DFT results

crystal & symmetry & method & ε′(633 nm) & imaginary part of the dielectric function at 633 nm \\
\hline
tetragonal ScTiCu$_4$Ga$_2$ & P4/mmm, no. 123 & r²SCAN & 1.7 & 14 \\